Computed values

PBEsol against the same mixture relaxed again gives Li4CoFeS4 in P1 (compare: mixture) a PBEsol decomposition energy ΔE_decomp (compound minus competing-phase mixture) of 114 meV atom⁻¹.

r²SCAN+rVV10 predicts that Ag2Hg2GeO5 in P2/c has a ΔEf of -0.75 eV per atom.

r²SCAN+rVV10 predicts that Ir2O6Sn in #162 has an average volume per atom of 11.1 Å3/atom.

r²SCAN+U predicts that Fe8Ga2MgO16Ti in #122 has a crystal density of 5.01 g cm⁻³.